## In6N2P3Sb (Pm)
LDA results
average volume per atom: 23 Å³/atom

## Si7GeSn6 (Imm2), at 4 GPa
r2SCAN results
distance from Ge to its farthest first-shell neighbor: 2.573 angstrom
volumetric strain: -5.239 %